1. Ti-Co compound TiCo₅ in F4̄3m, no. 216, biaxial ε∥ = +2.25%, (001) plane: LDA net magnetic moment μ 0.98 μB/atom
2. BiAc₂Li₄Na₂Sb₃ in Cm, no. 8: HSE06 theoretical minimum direct energy gap 0.783 eV
3. CdZn3S3Se in Pmm2: PBEsol cell volume per atom 21.2 Å³ per atom
4. MgV2O2F8 in C2/m: HSE06+D3 minimum first-shell distance around F 1.794 Å, first-shell F bond distance (max.) 1.991 Å
5. B2 MnNi in Pm3̄m, no. 221, ε_biax = +1% in the (001) plane, all other strains zero: LDA orbital magnetic moment μL of the most magnetic species 0.014 μ_B, energy difference ΔE with respect to the unstrained lattice 2.463 meV atom⁻¹, average in-plane normal stress (+ tensile, − compressive) 3.778 GPa
6. Au-Ag-Sn compound AuAgSn₄ in P4/mmm, no. 123: BEEF-vdW D(E) averaged from about 0.4 eV below to about 0.4 eV above EF 0.477 states/eV per atom
7. Mo₂AuSe₄ (molybdenum gold selenide) in Fd3̄m, no. 227, lattice fixed to that of Cr₂AuSe₄: PET-OMat-S (machine-learned potential) bulk modulus B0 77 GPa
8. cubic CaSiO₃ perovskite in Pm3̄m, no. 221, -4.5% strain along the [001] axis, no transverse cell relaxation: TASK electron band mass 0.66 m0
9. Nb-V-Pd compound Nb₃V₅Pd in Imm2, no. 44: optPBE-vdW D(E) averaged from about 0.2 eV below to about 0.2 eV above EF 1.048 states/eV per atom
10. Zr-Mn-Zn compound Zr₂MnZn in P4/mmm, no. 123, 7.5 GPa: mBEEF cell volume per atom 16.3 Å³ per atom
11. V₂NiAl₂B₂ (vanadium nickel aluminum boride) in Cmmm, no. 65, biaxial ε∥ = -3%, (001) plane: r²SCAN D(E) averaged from about 0.2 eV below to about 0.2 eV above EF 0.554 states/eV per atom, average in-plane normal stress (+ tensile, − compressive) -12.58 GPa
12. Li₅HF₄ in R3̄m, no. 166: DD-RSH-CAM (remark: doubtful: the k-mesh, or the interpolation on it, may be too coarse) theoretical VBM–CBM gap 9.21 eV
13. ordered Sc₀.₆₂₅Ga₀.₃₇₅N in C222, no. 21: HSE06 E_form -1.31 eV/atom
14. YBO2Se in Cmc21, -1.2% uniaxial strain along [010]: MACE-MPA-0+D3(BJ) (machine-learned potential) energy difference ΔE with respect to the unstrained lattice 0.374 meV atom⁻¹, σ_uniaxial (tensile > 0) -0.535 GPa
15. Sb₂S₂Se in R3̄m, no. 166: r2SCAN+D3(BJ) elastic stiffness coefficient c33 38.82 GPa, elastic stiffness coefficient c44 19.41 GPa, νH 0.246
16. GaMnZr₂Hf₃Sb₂ in Amm2, no. 38, spin polarization neglected: HSE03 theoretical VBM–CBM gap 0.00 eV
17. CaFe2C2 in I4/mmm, at 6 GPa: r²SCAN D(E) averaged from about 0.2 eV below to about 0.2 eV above EF 0.514 states/eV per atom
18. Ti8Co7Ir in I4/mmm, at 12 GPa: PBEsol cell volume per atom 12.3 Å³ per atom
19. ordered In₀.₅Al₀.₅Te in I4/mcm, no. 140: PBEsol density 5.715 g/cm³, average nearest-neighbor distance ⟨dNN⟩ 2.818 Å, unit-cell edge length a 8.321 Å, c lattice constant 6.663 Å, Te-site bond length averaged over the 2 nearest neighbours 2.647 Å
20. CoPtTi₂Si₄ (cobalt platinum titanium silicide) in Pm, no. 6: PBEsol D(E) averaged from about 0.2 eV below to about 0.2 eV above EF 0.551 states/eV per atom
21. ThFe₂Si₂ (thorium iron silicide) in I4/mmm, no. 139, ε_[100] = -2.4%, uniaxial: PET-OMat-S (machine-learned potential) cell volume per atom 15.6 Å³ per atom
22. RuNi3 in Pm-3m: WC theoretical VBM–CBM gap 0.00 eV
23. YB₆ (yttrium boride) in Pm3̄m, no. 221, ε_[111] = +3%, uniaxial: sX-LDA D(E) averaged from about 0.2 eV below to about 0.2 eV above EF 0.109 states/eV per atom
24. IrGa₆TeSe in P6̄2c, no. 190: PET-MAD-S 1.6 (machine-learned potential) bulk modulus B0 70 GPa
25. Zn₂PbSrO₂S₂ in P3m1, no. 156, ε_[112̄0] = -2.4%, uniaxial: rev-vdW-DF2 strong-absorption edge at α = 10 × 10⁴ cm⁻¹ 2.983 eV, optical reflectance for 589 nm light 23.52 %, index of refraction n for 589 nm light 2.883, imaginary part of the refractive index at 589 nm 0.013, index of refraction n for 193 nm light 2.140, imaginary part of the refractive index at 193 nm 1.832
26. Cs2CuMnI5Cl in Fmm2, spins parallel: PBEsol unit-cell edge length a 11.02 Å, lattice parameter b 11.40 Å, c lattice constant 11.37 Å, density 4.901 g/cm³, average nearest-neighbor distance ⟨dNN⟩ 2.774 Å
27. orthorhombic AgCNS in Pnnm, no. 58: HSE06 strong-absorption edge at α = 10 × 10⁴ cm⁻¹ 5.060 eV, optical reflectance for 589 nm light 9.335 %, index of refraction n for 589 nm light 1.880, imaginary part of the refractive index at 589 nm 0.000, index of refraction n for 193 nm light 2.431, imaginary part of the refractive index at 193 nm 1.193
28. Pu-Ga compound PuGa₂ in P6/mmm, no. 191, biaxial ε∥ = +1.5%, (112̄0) plane: LDA D(E) averaged from about 0.2 eV below to about 0.2 eV above EF 2.437 states/eV per atom, average vF 1.236 10⁵ m/s, spin polarisation near the Fermi level 72.76 %, highest spin magnetic moment among all atomic sites 5.123 μ_B
29. V₃CrC₂N₂ in P6̄m2, no. 187: LDA (remark: doubtful: it includes the strain energy of another functional's geometry) E_form -0.72 eV/atom
30. Fe2Pt6CuAg in Cm: PBEsol cell volume per atom 14.3 Å³ per atom
31. LaFeSi (lanthanum iron silicide) in P4/nmm, no. 129, ε_biax = +3% in the (100) plane, all other strains zero: MN15-L D(E) averaged from about 0.2 eV below to about 0.2 eV above EF 0.946 states/eV per atom
32. Ir-Pb compound IrPb₂ in Fm3̄m, no. 225: OFR2 theoretical VBM–CBM gap 0.00 eV